Calculated properties

crystal; space group; case; functional; remark; result
intermetallic Ta4Co6RhCu; Cm, monoclinic; -; PBEsol; -; "shortest distance from Co to its first shell of neighbours 2.321 Å; longest distance from Co to its first shell of neighbours 2.923 Å"
cobalt hafnium zirconium silicide (Co4HfZrSi4); C2/m, monoclinic; -; PBEsol; -; "shortest distance from Co to its first shell of neighbours 2.212 Å; longest distance from Co to its first shell of neighbours 2.222 Å"
sodium cobalt aluminum oxide (Na2CoAlO4); C2/m, monoclinic; -; PBEsol; -; "shortest distance from Co to its first shell of neighbours 1.933 Å; longest distance from Co to its first shell of neighbours 1.957 Å"
intermetallic Ru3Co; P-6m2, hexagonal; +2% isotropic strain within the (0001) plane; PBEsol; doubtful; "shortest distance from Co to its first shell of neighbours 2.518 Å; strain normal to the (0001) plane -1.710 %"
intermetallic Co2CuAl2; R-3m, rhombohedral; -3.6% isotropic strain within the (0001) plane; PBE; doubtful; "shortest distance from Co to its first shell of neighbours 2.467 Å; strain normal to the (0001) plane 2.464 %"
iron cobalt boride (FeCoB2); P21/m, monoclinic; -; PBEsol; -; "shortest distance from Co to its first shell of neighbours 2.093 Å; longest distance from Co to its first shell of neighbours 2.115 Å"
ordered CoGe0.25Si0.75; P21, monoclinic; -; PBE; -; "shortest distance from Co to its first shell of neighbours 2.312 Å; longest distance from Co to its first shell of neighbours 2.818 Å"
CoNi3Ge2Si2; Pm, monoclinic; -; r2SCAN; -; "shortest distance from Co to its first shell of neighbours 2.236 Å; longest distance from Co to its first shell of neighbours 2.833 Å"
CoAl5; P2/m; -; PBE; -; "shortest distance from Co to its first shell of neighbours 2.558 Å; longest distance from Co to its first shell of neighbours 2.838 Å"
cobalt palladium silicide (CoPdSi2); P21, monoclinic; -; PBE; -; "shortest distance from Co to its first shell of neighbours 2.364 Å; longest distance from Co to its first shell of neighbours 2.903 Å"
IrCo; Pm; -; PBE; -; "shortest distance from Co to its first shell of neighbours 2.501 Å; longest distance from Co to its first shell of neighbours 2.717 Å"
iron cobalt tungsten oxide (FeCoW2O8); P2, monoclinic; -; PBE; -; "shortest distance from Co to its first shell of neighbours 2.073 Å; longest distance from Co to its first shell of neighbours 2.131 Å"